Computed values

HISS run on monoclinic HfO2, Y_Hf-H_i pair, spin magnetic moments of 1 and 0 μB in charge states -1 and -2, respectively, metastable in charge state -1 (remark: one charge is never the lowest (negative U); the pair isn't bound at some charges; the host also self-traps holes; such values missed their lab check) finished: photon energy of vertical emission on hole capture at charge -2, if radiative = 1.53 eV, Franck-Condon photoionization energy for hole release from charge -1 = 5.59 eV